- tetragonal FePt (100) deposited on α-SrTa2O6 (100): r²SCAN+rVV10 with HSE06 band edges (remark: this method failed a lab check: a barrier's change between two metals on one substrate) electron Schottky barrier 0.321 eV, hole Schottky barrier 4.48 eV
- fcc Au (110) deposited on pyrochlore Gd2Sn2O7 (110): r²SCAN+rVV10 with HSE06 band edges (remark: this method failed a lab check: a barrier's change between two metals on one substrate; 4f levels left out) electron Schottky barrier 1.87 eV, hole Schottky barrier 2.69 eV
- cubic Ir (111) deposited on rhombohedral Al2O3 (0001): r²SCAN+rVV10 with HSE06 band edges (remark: this method failed a lab check: a barrier's change between two metals on one substrate) electron Schottky barrier 4.40 eV, hole Schottky barrier 3.80 eV
- amorphous P0.8La0.2O2.3 on top of 4H-SiC: r²SCAN with hybrid band edges (remark: a learned potential made the glass; this method failed a lab check: barrier for electrons) CBO (P0.8La0.2O2.3 relative to 4H-SiC) 4.64 eV